PBEsol ΔSCF on r2SCAN+rVV10 geometries gives a surface Co atom (bonded to 9 Co, and to Cl and W of the adsorbate; 0.1 Å above the adsorbate-free surface's top heavy atom; one of 2 alike) beside reacted WOCl4 (split into Cl3OW (on Co) and Cl (on Co)) on bare Co(0001) (coverage 1.19 per nm²) (remark: its lab check passed, but had no case like this; its calibration, in a metal, may not carry over; other products may be lower; about the mean of a spin-split line) a Co 2p3/2 BE (vs. E_F, one-point calibration to experiment) of 778.11 eV.